First-principles data

| compound | system | theory | remark | result |
|---|---|---|---|---|
| amorphous Al2O3 with 7.2 OH per nm² | MoCl5 adsorbed on a full inhibitor layer of (dimethylamino)trimethylsilane (bound by SiMe3(NMe2) + H* → SiC3H9* + C2H7N; 2.7 per nm²), less one molecule per cell,, 1.11 nm² cell, gas at 10 Pa | transition-state theory on rev-vdW-DF2//r2SCAN+rVV10 | not checked against measurements; one patch of a glass that a learned potential made; the slab has a lower form; with estimated vibrations | lg θ_eq for molecular adsorption at 400 °C, with no reactions considered -3.8 |
| amorphous indium gallium zinc oxide with an atomic ratio of In:Ga:Zn = 2:1:1 | O atom (bonded to 3 In and 1 Zn; 2.74 Å from the defect) at an O vacancy holding two H (charge +2; as one H on metal and a hydroxyl; the missing O was bonded to 4 In; nearest metals In at 2.0 Å, In at 2.3 Å, In at 2.4 Å, In at 2.7 Å and In at 3.6 Å) | HSE06 on r2SCAN geometries | such values missed their lab check; a learned potential made the glass | C_Q(¹⁷O) 3.03 MHz |
| low-density amorphous InGaZnO4 (4.75 g/cm³) | O atom (bonded to 2 In and 1 Zn; 2.53 Å from the defect) at an O vacancy holding two H (charge 0; as two H on metals; the missing O was bonded to 2 In, 1 Ga and 1 Zn; nearest metals Zn at 2.0 Å, Ga at 2.4 Å, In at 2.5 Å, In at 2.5 Å and Ga at 3.3 Å) | LAK on r2SCAN geometries | such values missed their lab check; a learned potential made the glass | C_Q(¹⁷O) 5.22 MHz |
| reaction GaHF(g) + e⁻ → GaH⁺(g) + F(g) + 2e⁻ | - | r2SCAN-D4//ωB97X-D3(BJ) | not checked against measurements | 0 K thermochemical threshold energy 12.60 eV |
| Ru(0001) surface with a 1/4 ML p(2×2) oxygen adlayer in hcp hollow sites | Ti atom (in Cl3Ti; bonded to 3 Cl, and to 2 O and Ru of the surface) of reacted TiCl4 (split into Cl3Ti (on O and Ru) and Cl (on Ru)), coverage 0.99 per nm² | r2SCAN ΔSCF on r2SCAN+rVV10 geometries | not checked against measurements; other products may be lower; less sure for a transition metal in a compound | work-function-corrected Ti 2p3/2 binding energy shift vs. Ti with 4 bonded Cl neighbours in TiCl4 vapour (Φ of the adsorbate-free surface added) -4.14 eV; titanium 2p3/2 chemical shift (initial-state part, relative to titanium bonded to 4 Cl in TiCl4 vapour, after adding the work function of the surface without adsorbates) -0.56 eV; screening contribution ΔE_scr to the Ti 2p3/2 XPS shift from Ti with 4 Cl nearest neighbours in TiCl4 vapour, after adding the surface's pre-adsorption work function -3.58 eV |
| the gas-phase silylation WOCl4 + SiH4 → WO(SiH3)Cl3 + HCl | - | PBE0-D3(BJ)//ωB97X-D3(BJ) | not checked against measurements | Δ_rH(298 K) 61.6 kJ mol⁻¹ |
| the reaction CHNH* → CNH* + H* on Si-terminated IrSi(011) (axes b < a < c) | - | optB88-vdW//rev-vdW-DF2 | the same calculation in rev-vdW-DF2 missed its lab check | activation energy from the adsorbed reactant 1.21 eV |
| diamond cubic Si | Ag on a lattice site, net spin 2 μB at charge +1 and 1 μB at charge 0 | HISS | the spin is unsure; such values missed their lab check | vertical photoluminescence energy for electron capture at charge +1 0.93 eV; vertical optical ionization energy, electron to the conduction band, initial charge state 0 1.15 eV; vertical optical emission energy, defect to valence band, charge 0 before capture 0.27 eV; optical ionization energy (vertical) for hole detrapping from charge +1 0.49 eV |
| Sb in place of one Pd atom 2.3 Å below the Pd(111) surface | - | rev-vdW-DF2 | - | Sb height above the topmost atoms of the clean surface -2.15 angstrom; off-centre displacement of the antimony atom 0.11 angstrom; shortest Sb–Pd distance 2.75 angstrom; Bader effective charge of Sb 0.84 e; maximum atomic displacement d_max in the host 0.08 angstrom |
| RP-structured Sr4Ti3O10 | (001) film at +2% biaxial strain, space group Aea2 | DFT-LDA | not checked against measurements | strain energy relative to the unstrained cell 143.1 meV per formula unit; average biaxial stress (+ tensile, − compressive) 5.0 GPa |
| an In dangling bond (backed by two P and one O) near the interface of Al2O3 on In-terminated InP(001) | 0.3 Å into the InP from interface 2, the lower cation-terminated (001) face of InP against Al2O3 | TASK | one site in one model; a metastable level in HSE06; the defect moves or rebonds away from this site; the same calculation in HSE06 failed its lab check on Si and SiC | energy of the +1/0 transition level relative to the valence-band edge of InP 1.36 eV |
| Ga-doped ZnO (P63mc, 2.78% of Zn sites substituted, 1.2×10²¹ cm⁻³) | periodic array of neutral dopants, at the undoped r2SCAN lattice, no spin-orbit coupling | LAK on r2SCAN geometries | the same calculation in HSE06 missed its lab check | calculated shift in bandgap energy from the undoped to the doped crystal (host-like band edges) -0.057 eV |